DFT results

Compound	Case	Theory	Remark	Result
interstitial H near the interface of amorphous SiO2 on amorphous InGaZnO4	1.9 Å into the amorphous InGaZnO4 from interface 2, bonded to 1 O at charge +1, bonded to 1 O at charge -1, Fermi level at the VBM of amorphous InGaZnO4, against H2 molecules	HSE	one site in one model; not checked against measurements	ΔHf (q = +1) -3.04 eV
gas-phase reaction ZrF4(PH3) → ZrF4 + PH3	-	a collision-limit estimate on ωB97M-V//PBE0-D3(BJ)	not checked against measurements; at the collision or kT/h limit	log₁₀ of the upper-bound high-pressure-limit rate coefficient in s⁻¹ at 300 °C 13.1